Calculated properties

crystal & symmetry & functional & remark & result \\
\hline
monoclinic CuGaCl₄ & P2/m, monoclinic & DFT-LDA & doubtful & hole effective mass (harmonic mean over directions) 4.815 m₀ \\
monoclinic Sc₄O₃S₃ & P2/m, monoclinic & DFT (PBEsol) & doubtful: it includes the strain energy of another functional's geometry & enthalpy of formation -2.6 eV/atom \\